Relaxed structures from a DFT study of Si on B's site at the B core of the 30° Shockley partial in BAs (F-43m)

They can include metastable forms and reference structures, such as a clean host or a free molecule. Learned potentials proposed many of the starting structures, and made any amorphous part.

The defect in the dipole's cell (As288B287Si, charge -1), relaxed in r2SCAN:
576
Lattice="18.0959 -16.6167 0.8433 17.1672 16.6167 -0.6945 0 0 13.5337" pbc="T T T"
As 10.555 7.941 -0.265
B 12.53 8.625 -0.165
B 24.258 8.649 -0.21
B 14.579 3.101 -0.056
As 14.528 5.173 -0.113
As 20.396 5.182 -0.092
B 16.482 5.865 -0.091
B 22.334 5.883 -0.136
As 16.466 7.936 -0.104
As 22.318 7.945 -0.146
B 18.42 8.627 -0.1
As 12.55 10.705 -0.142
As 18.429 10.698 -0.076
B 14.525 11.392 -0.083
B 20.38 11.389 -0.095
As 18.508 2.414 -0.02
B 20.441 3.114 -0.045
As 14.577 13.466 -0.013
As 20.409 13.461 -0.041
B 16.547 14.166 0.01
As 16.673 -0.353 0.086
B 12.804 0.327 0.084
B 18.598 0.342 0.066
B 22.645 -2.414 0.23
As 10.901 -0.382 0.154
B 10.94 -2.467 0.254
As 24.707 -5.865 0.383
B 9.058 -5.296 0.402
As 9.047 -3.27 0.395
As 26.683 -3.034 0.434
As 7.092 -5.923 0.499
B 26.68 -5.144 0.476
B 5.184 -2.466 0.608
As 5.235 -0.364 0.736
B 28.707 -2.382 0.773
B 3.341 0.348 0.819
As 34.772 -0.356 0.978
B 32.87 0.355 1.031
As 3.549 2.43 1.005
B 5.56 3.1 1.084
As 28.857 -0.299 1.154
As 5.598 5.179 1.157
B 29.116 3.19 1.299
As 29.142 5.239 1.326
B 7.584 5.846 1.321
B 9.567 8.653 1.392
As 9.648 2.352 1.499
As 27.18 2.534 1.498
As 11.565 5.162 1.496
As 23.315 5.205 1.545
B 25.242 5.935 1.456
As 13.519 7.937 1.542
As 25.238 7.978 1.455
B 11.609 3.083 1.565
B 23.348 3.137 1.592
As 17.47 5.176 1.61
B 13.53 5.86 1.559
B 19.415 5.869 1.6
As 19.397 7.937 1.588
B 15.484 8.627 1.584
B 21.342 8.628 1.558
As 15.498 10.702 1.609
As 21.345 10.691 1.577
B 17.46 11.393 1.626
B 21.513 0.352 1.741
As 15.579 2.41 1.661
As 21.425 2.425 1.65
B 17.519 3.106 1.66
As 17.503 13.467 1.688
B 19.458 14.165 1.678
B 17.754 -13.471 1.846
As 8.076 -0.569 1.81
As 13.772 -0.361 1.795
As 19.588 -0.35 1.768
As 25.391 -0.296 1.768
B 9.898 0.303 1.82
B 15.692 0.339 1.765
As 15.798 -14.17 1.856
As 17.801 -11.4 1.907
B 19.764 -10.712 1.925
B 15.868 -7.943 1.946
As 15.85 -5.876 1.935
B 17.797 -5.186 1.924
As 11.919 -3.141 1.944
As 17.749 -3.115 1.875
B 13.845 -2.434 1.882
B 19.692 -2.422 1.873
B 13.918 -10.694 1.959
As 13.922 -8.632 1.977
As 19.78 -8.639 1.95
B 21.745 -7.953 1.994
As 21.735 -5.875 1.976
B 11.952 -5.209 1.986
B 23.698 -5.178 2.038
As 23.661 -3.098 1.97
B 25.613 -2.362 2.028
As 25.696 -8.671 2.141
B 10.031 -7.983 2.073
As 10.025 -5.942 2.076
B 8.078 -2.578 2.091
As 27.678 -5.864 2.211
B 6.12 -5.242 2.217
B 27.162 0.576 2.168
As 6.132 -3.188 2.257
B 29.664 -5.2 2.377
B 6.314 0.306 2.42
As 29.707 -3.119 2.451
B 31.711 -2.443 2.526
As 2.381 -0.358 2.498
B 0.467 0.348 2.545
As 31.906 -0.356 2.696
B 30.03 0.349 2.773
As 6.559 2.371 2.771
As 30.084 2.454 2.927
B 28.168 5.932 3.039
B 8.585 3.018 3.096
B 26.203 3.298 3.144
As 8.58 5.127 3.058
As 26.205 5.304 3.136
As 10.555 7.943 3.119
B 10.556 5.846 3.152
B 22.337 5.884 3.247
As 22.321 7.947 3.237
B 12.529 8.632 3.217
B 24.263 8.643 3.174
As 12.546 10.717 3.239
As 12.628 2.397 3.304
As 24.322 2.465 3.282
B 14.576 3.101 3.328
B 20.443 3.113 3.338
As 14.527 5.173 3.271
As 20.399 5.183 3.292
B 16.482 5.865 3.293
As 16.467 7.937 3.279
B 18.421 8.629 3.284
As 18.432 10.7 3.306
B 14.522 11.396 3.303
B 20.384 11.393 3.287
As 20.421 13.465 3.339
B 24.353 0.372 3.398
As 18.509 2.415 3.365
As 14.57 13.472 3.372
B 16.543 14.167 3.397
As 18.708 -14.178 3.523
B 20.685 -13.48 3.549
As 10.866 -0.378 3.535
As 16.673 -0.351 3.473
As 22.47 -0.336 3.462
B 12.778 0.326 3.465
B 18.603 0.343 3.451
B 14.851 -13.462 3.573
As 14.883 -11.393 3.629
As 20.737 -11.408 3.616
B 16.834 -10.705 3.609
As 16.844 -8.635 3.633
B 18.799 -7.947 3.638
As 18.783 -5.876 3.625
B 14.869 -5.187 3.627
B 20.738 -5.187 3.647
As 14.823 -3.118 3.582
As 20.69 -3.115 3.59
B 10.934 -2.458 3.633
B 16.759 -2.423 3.555
B 22.636 -2.408 3.613
B 22.715 -10.731 3.681
As 11.004 -8.639 3.749
As 22.735 -8.647 3.701
B 12.946 -7.944 3.681
As 12.929 -5.882 3.673
B 24.709 -7.958 3.798
As 24.712 -5.861 3.764
B 9.052 -5.265 3.777
As 9.034 -3.223 3.771
As 26.701 -3.036 3.802
As 7.096 -5.92 3.883
B 26.688 -5.143 3.853
B 5.2 -2.46 3.989
B 27.227 0.57 3.997
B 28.735 -2.395 4.134
As 5.293 -0.366 4.117
B 3.377 0.341 4.186
As 34.757 -0.355 4.379
As 28.986 -0.32 4.407
B 32.836 0.351 4.425
As 3.56 2.423 4.383
B 5.57 3.09 4.463
As 5.603 5.174 4.537
B 29.134 3.198 4.643
As 27.213 2.522 4.714
As 29.147 5.243 4.695
B 7.587 5.846 4.702
B 9.567 8.655 4.776
As 9.646 2.349 4.884
As 11.565 5.161 4.88
As 23.315 5.207 4.933
B 13.529 5.86 4.942
B 25.244 5.934 4.854
As 13.52 7.937 4.923
As 25.237 7.981 4.856
B 21.343 8.632 4.941
As 25.52 -0.28 5.011
As 15.574 2.41 5.045
As 21.423 2.426 5.037
B 11.603 3.083 4.951
B 17.517 3.106 5.043
B 23.345 3.14 4.972
As 17.469 5.176 4.994
B 19.414 5.87 4.982
As 19.397 7.938 4.971
B 15.484 8.627 4.966
As 15.501 10.701 4.99
As 21.348 10.696 4.96
B 17.463 11.393 5.008
As 8.042 -0.539 5.111
B 15.678 0.339 5.149
B 21.5 0.353 5.133
As 17.511 13.466 5.067
B 19.469 14.165 5.057
As 15.791 -14.173 5.242
B 17.751 -13.474 5.233
As 13.749 -0.358 5.182
As 19.581 -0.349 5.163
B 9.865 0.299 5.201
As 17.8 -11.402 5.291
B 13.92 -10.69 5.336
B 19.764 -10.713 5.309
As 19.781 -8.638 5.333
B 15.868 -7.941 5.329
As 15.85 -5.875 5.319
B 17.796 -5.185 5.307
As 11.905 -3.132 5.33
As 17.747 -3.115 5.259
As 23.677 -3.084 5.344
B 13.835 -2.431 5.267
B 19.69 -2.421 5.257
As 13.922 -8.629 5.359
B 21.748 -7.95 5.376
As 21.741 -5.87 5.357
B 11.945 -5.2 5.37
B 23.707 -5.17 5.418
B 25.642 -2.346 5.385
As 25.697 -8.67 5.523
B 10.023 -7.964 5.461
As 10.012 -5.912 5.464
B 8.07 -2.525 5.477
As 27.676 -5.86 5.595
B 6.121 -5.232 5.599
As 6.141 -3.179 5.638
B 29.66 -5.195 5.764
As 29.699 -3.11 5.84
B 6.343 0.306 5.843
B 31.695 -2.437 5.915
As 2.413 -0.358 5.87
B 0.499 0.347 5.918
As 31.821 -0.345 6.099
B 29.878 0.384 6.173
As 6.558 2.371 6.16
As 30.04 2.466 6.308
As 8.579 5.127 6.44
B 28.175 5.916 6.414
B 8.578 3.022 6.477
B 26.256 3.142 6.492
As 26.237 5.22 6.501
B 10.554 5.846 6.535
As 10.556 7.942 6.501
As 24.339 2.45 6.648
B 22.334 5.887 6.629
As 22.32 7.952 6.621
B 12.53 8.628 6.598
B 24.258 8.663 6.555
As 12.551 10.709 6.616
B 24.479 0.387 6.715
As 12.62 2.394 6.691
As 18.506 2.415 6.748
B 14.571 3.099 6.713
B 20.44 3.116 6.72
As 14.525 5.172 6.655
As 20.396 5.185 6.675
B 16.48 5.865 6.677
As 16.466 7.937 6.663
B 18.421 8.629 6.668
As 18.433 10.701 6.69
B 14.526 11.394 6.681
B 20.385 11.394 6.671
As 14.578 13.469 6.746
As 20.423 13.466 6.725
As 22.537 -0.337 6.811
B 18.59 0.343 6.832
B 16.551 14.167 6.772
As 18.717 -14.179 6.902
B 20.691 -13.482 6.928
B 16.755 -2.424 6.937
As 10.817 -0.377 6.919
As 16.663 -0.352 6.855
B 12.749 0.324 6.862
B 14.832 -13.468 6.957
As 14.876 -11.396 7.01
As 20.741 -11.41 6.997
B 16.831 -10.708 6.992
As 16.843 -8.636 7.015
B 18.799 -7.947 7.02
As 18.785 -5.875 7.007
B 14.865 -5.188 7.009
B 20.742 -5.185 7.028
As 14.818 -3.119 6.964
As 20.697 -3.111 6.969
B 10.919 -2.448 7.022
B 22.649 -2.408 6.988
B 22.718 -10.732 7.06
As 11 -8.645 7.127
As 22.736 -8.647 7.082
B 12.943 -7.947 7.062
As 12.924 -5.882 7.054
As 24.711 -5.86 7.146
B 24.709 -7.958 7.18
B 9.038 -5.225 7.175
B 26.684 -5.139 7.238
As 9.007 -3.168 7.169
As 26.689 -3.026 7.186
As 7.091 -5.905 7.268
B 5.204 -2.461 7.377
B 28.71 -2.39 7.534
As 5.318 -0.374 7.507
B 3.396 0.338 7.572
As 34.779 -0.355 7.732
B 32.871 0.355 7.772
As 3.561 2.422 7.765
B 5.564 3.1 7.842
As 28.888 -0.31 7.881
As 5.601 5.178 7.92
B 29.121 3.189 8.05
As 29.143 5.241 8.085
B 7.585 5.845 8.085
As 27.18 2.552 8.218
B 25.246 5.932 8.202
As 25.238 7.98 8.213
B 9.567 8.653 8.158
As 9.624 2.343 8.264
B 11.591 3.076 8.334
B 23.355 3.134 8.346
As 11.559 5.157 8.265
As 23.319 5.204 8.307
B 13.525 5.859 8.326
As 13.517 7.937 8.307
B 21.342 8.629 8.326
As 21.346 10.692 8.346
As 15.574 2.409 8.428
As 21.43 2.425 8.412
B 17.517 3.105 8.427
As 17.469 5.175 8.378
B 19.414 5.869 8.367
As 19.397 7.937 8.355
B 15.482 8.627 8.35
As 15.498 10.703 8.375
B 17.46 11.395 8.392
B 19.464 14.166 8.442
As 19.592 -0.349 8.526
As 25.369 -0.307 8.473
B 15.678 0.338 8.532
B 21.521 0.353 8.489
As 17.506 13.469 8.452
As 15.798 -14.171 8.616
B 17.755 -13.473 8.609
As 17.749 -3.115 8.639
B 19.693 -2.421 8.636
As 13.749 -0.359 8.562
B 9.791 0.293 8.585
As 17.802 -11.402 8.671
B 13.918 -10.694 8.722
B 19.765 -10.714 8.689
As 13.921 -8.631 8.741
As 19.781 -8.64 8.715
B 15.868 -7.943 8.711
As 15.85 -5.875 8.699
As 21.737 -5.876 8.74
B 17.797 -5.185 8.689
As 11.902 -3.13 8.71
As 23.661 -3.099 8.73
B 13.833 -2.431 8.65
B 27.174 0.561 8.697
B 10.024 -7.965 8.835
B 21.746 -7.954 8.758
As 10.011 -5.913 8.84
B 11.945 -5.199 8.753
B 23.7 -5.179 8.802
B 25.615 -2.364 8.781
As 25.696 -8.671 8.906
B 8.052 -2.524 8.909
As 27.679 -5.863 8.975
B 6.118 -5.238 8.989
As 6.132 -3.186 9.032
B 29.668 -5.21 9.139
As 29.717 -3.136 9.207
B 6.266 0.323 9.222
B 31.717 -2.445 9.289
As 8.077 -0.535 9.302
As 2.4 -0.357 9.254
B 0.476 0.348 9.304
As 31.931 -0.356 9.443
B 30.057 0.351 9.508
As 6.536 2.38 9.542
As 30.082 2.458 9.688
As 8.575 5.125 9.826
B 28.172 5.932 9.797
B 8.569 3.017 9.861
B 26.201 3.308 9.887
As 26.203 5.316 9.887
B 10.551 5.844 9.92
As 10.553 7.942 9.886
B 24.264 8.636 9.939
As 24.321 2.467 10.047
As 14.524 5.171 10.038
B 22.34 5.88 10.012
As 16.465 7.936 10.046
As 22.321 7.943 10.003
B 12.528 8.629 9.984
As 12.547 10.712 10.007
B 24.35 0.368 10.14
As 12.621 2.391 10.071
As 18.512 2.414 10.129
B 14.571 3.099 10.095
B 20.447 3.111 10.102
As 20.401 5.181 10.057
B 16.48 5.864 10.059
B 18.419 8.628 10.051
As 18.43 10.7 10.073
B 14.522 11.396 10.07
B 20.381 11.391 10.055
As 14.571 13.472 10.14
As 20.415 13.464 10.109
As 16.678 -0.352 10.233
As 22.462 -0.34 10.216
B 12.771 0.321 10.247
B 18.61 0.343 10.212
B 16.544 14.167 10.162
As 18.71 -14.178 10.286
B 14.853 -13.461 10.338
B 20.687 -13.483 10.31
As 14.824 -3.119 10.344
B 16.761 -2.423 10.318
As 10.843 -0.378 10.307
As 14.885 -11.391 10.392
As 20.738 -11.41 10.38
B 16.836 -10.706 10.374
B 22.715 -10.73 10.444
As 16.845 -8.635 10.398
B 12.948 -7.943 10.444
B 18.799 -7.948 10.402
As 12.929 -5.881 10.434
As 18.783 -5.877 10.39
B 14.87 -5.187 10.391
B 20.738 -5.19 10.412
As 20.689 -3.117 10.354
B 10.922 -2.457 10.409
B 22.636 -2.413 10.376
As 11.005 -8.638 10.506
As 22.734 -8.647 10.466
As 24.71 -5.864 10.53
B 24.709 -7.96 10.563
B 9.048 -5.265 10.567
B 26.689 -5.147 10.621
As 9.02 -3.222 10.56
As 26.699 -3.036 10.571
As 7.095 -5.926 10.651
Si 27.208 0.531 10.741
B 5.193 -2.461 10.76
B 28.762 -2.449 10.906
As 5.268 -0.365 10.887
B 3.365 0.343 10.97
As 34.759 -0.355 11.141
As 29.184 -0.412 11.203
B 32.837 0.352 11.192
As 3.552 2.428 11.153
B 5.555 3.107 11.226
As 5.596 5.183 11.306
B 29.16 3.221 11.418
As 27.205 2.68 11.542
As 29.161 5.264 11.462
B 7.583 5.846 11.469
B 9.565 8.653 11.543
As 11.56 5.155 11.647
B 25.246 5.926 11.623
As 25.239 7.973 11.621
As 9.628 2.341 11.651
B 11.597 3.073 11.717
B 23.348 3.136 11.744
As 23.316 5.204 11.701
B 13.526 5.856 11.709
B 19.415 5.868 11.748
As 13.517 7.934 11.691
As 19.396 7.935 11.737
B 15.482 8.625 11.733
B 21.341 8.625 11.707
As 21.342 10.688 11.728
As 15.578 2.41 11.809
As 21.425 2.425 11.805
B 17.52 3.105 11.808
As 17.47 5.175 11.759
As 15.498 10.699 11.758
B 17.46 11.391 11.775
As 17.504 13.465 11.836
B 19.458 14.164 11.826
As 13.772 -0.361 11.939
As 25.37 -0.363 11.86
As 19.587 -0.35 11.928
B 15.694 0.338 11.912
B 21.51 0.352 11.903
As 15.791 -14.172 12.009
B 17.751 -13.474 11.997
As 17.75 -3.115 12.024
B 13.844 -2.434 12.031
B 19.692 -2.422 12.023
B 9.832 0.292 12.003
As 17.799 -11.403 12.057
B 13.932 -10.681 12.103
B 19.763 -10.715 12.074
As 13.928 -8.624 12.124
As 19.779 -8.641 12.099
B 21.744 -7.957 12.143
B 15.873 -7.939 12.094
As 15.853 -5.873 12.083
As 21.733 -5.881 12.124
B 11.951 -5.209 12.136
B 17.798 -5.185 12.073
As 11.915 -3.14 12.09
As 23.655 -3.115 12.116
B 10.031 -7.986 12.223
As 10.025 -5.944 12.224
B 23.696 -5.19 12.186
B 25.618 -2.406 12.173
As 25.695 -8.671 12.291
B 8.057 -2.576 12.296
As 27.675 -5.863 12.366
B 6.115 -5.248 12.368
As 6.121 -3.196 12.414
B 29.662 -5.21 12.539
As 29.706 -3.134 12.628
As 8.057 -0.565 12.595
As 2.386 -0.358 12.64
B 6.24 0.323 12.601
B 31.7 -2.44 12.69
B 0.48 0.35 12.689
As 31.845 -0.345 12.893
As 6.534 2.384 12.926
B 29.91 0.387 12.997
As 30.045 2.472 13.089
B 8.573 3.021 13.245
As 8.575 5.127 13.209
B 28.179 5.913 13.188
B 26.238 3.167 13.326
As 26.23 5.238 13.293
B 10.553 5.844 13.302
As 24.331 2.452 13.431
As 12.632 2.396 13.453
As 22.523 -0.341 13.604
B 24.457 0.39 13.56
As 18.711 -14.177 13.672
B 14.836 -13.466 13.728
B 20.685 -13.479 13.696
As 14.826 -3.121 13.729
As 20.693 -3.113 13.739
B 16.761 -2.425 13.703
As 14.878 -11.393 13.78
As 20.737 -11.407 13.766
B 16.832 -10.707 13.76
B 22.714 -10.73 13.83
As 16.843 -8.635 13.783
B 12.948 -7.95 13.83
B 18.799 -7.948 13.787
As 12.931 -5.887 13.82
As 18.784 -5.876 13.774
B 14.87 -5.19 13.776
B 20.74 -5.188 13.797
As 11.006 -8.653 13.896
As 22.733 -8.648 13.852
B 24.707 -7.961 13.949
